DFT results

Task: estimate the DFT (r2SCAN) result for SrAg$_{2}$As$_{2}$ in P4/nmm.
Answer: wavelength (dip in reflectance) 600 nm and reflectance (dip in reflectance) 29 %

Task: estimate the r²SCAN+U result for Rb$_{2}$CoPdO$_{4}$ in Amm2.
Answer: field gradient Vzz (Co) 6.90 ×10²¹ V/m², field gradient's asymmetry (Co) 0.78, quadrupole coupling size (Co) 70.1 MHz and highest NQR line (Co) 14.0 MHz

Task: estimate the r²SCAN+rVV10 shifted to the HSE06 gap result for RbDyZnTe$_{3}$ in Cmcm.
Answer: refractive index at 589 nm (along a) 2.98, refractive index at 589 nm (along b) 2.66 and refractive index at 589 nm (along c) 2.89

Q: What does DFT (r2SCAN) give for BaAg2MgF6 in P21/c?
A: The field gradient Vzz (Ag) is -5.87 ×10²¹ V/m², the field gradient's asymmetry (Ag) is 0.41, the field gradient Vzz (Ba) is -14.6 ×10²¹ V/m², the field gradient's asymmetry (Ba) is 0.55, the quadrupole coupling size (Ba) is 83.4 MHz and the highest NQR line (Ba) is 43.8 MHz.